optB88-vdW//rev-vdW-DF2 predicts that Rh(hfac)(CO)2 adsorbed on Rh(111) precovered with 7.6 H per nm² (1.57 nm² cell, hfac: hexafluoroacetylacetonate) (remark: the same calculation in rev-vdW-DF2 missed its lab check on clean surfaces) has an adsorption energy (negative if bound) of -3.10 eV and a change in adsorption energy from the clean surface (positive if weaker) of 0.31 eV. rev-vdW-DF2//r2SCAN+rVV10 gives NiCp2 adsorbed on Si(111), with one H on each top Si atom (coverage 0.87 per nm², intact) (remark: not checked against measurements) an adsorption energy (negative if bound) of -0.37 eV. RPBE//rev-vdW-DF2 gives the Al(CH3CH(CH2)CH3)2Cl surface species on the Al-terminated (100) facet of NiAl (remark: the same calculation in rev-vdW-DF2 missed its lab check) an adsorption energy (negative if bound) of -0.72 eV and a formation energy (against Al(s), CH4(g), HCl(g) and H2(g)) of 4.53 eV. optB88-vdW//rev-vdW-DF2 gives Ru(Me-amd)2(CO)2 adsorbed on Ru(0001) precovered with 4.4 C2H5 per nm² (1.59 nm² cell, Me-amd: N,N'-dimethylacetamidinate) (remark: the same calculation in rev-vdW-DF2 missed its lab check on clean surfaces; the layer rearranges into a higher form than its reference, and a lower one may exist; the search may have missed a lower arrangement of the layer) an adsorption energy (negative if bound) of -2.20 eV. optB88-vdW//rev-vdW-DF2 gives H2O adsorbed on Mo(110) precovered with 8.9 Cl per nm² (1.12 nm² cell) (remark: the same calculation in rev-vdW-DF2 missed its lab check on clean surfaces) an adsorption energy (negative if bound) of -0.19 eV. RPBE//rev-vdW-DF2 predicts that Al(CH3CH(CH2)CH3)3 adsorbed on Al/Sc-terminated Al3Sc(111) precovered with 2.5 (Cp) per nm² (2.03 nm² cell) (remark: the same calculation in rev-vdW-DF2 missed its lab check on clean surfaces) has an adsorption energy (negative if bound) of 0.82 eV. r2SCAN+rVV10//rev-vdW-DF2 predicts that Co(iPr-dad)2 adsorbed on Si-terminated CoSi2(111) precovered with 4.0 CH3 per nm² (1.49 nm² cell, iPr-dad: 1,4-diisopropyl-1,4-diazabutadiene) (remark: the same calculation in rev-vdW-DF2 missed its lab check on clean surfaces) has an adsorption energy (negative if bound) of -0.88 eV and a change in adsorption energy from the clean surface (positive if weaker) of 0.56 eV. r2SCAN+rVV10//rev-vdW-DF2 gives (CH3)3CNH2 adsorbed on Ir(111) precovered with 2.9 PF3 per nm² (1.03 nm² cell) (remark: the same calculation in rev-vdW-DF2 missed its lab check on clean surfaces) an adsorption energy (negative if bound) of -1.91 eV and a change in adsorption energy from the clean surface (positive if weaker) of -0.08 eV.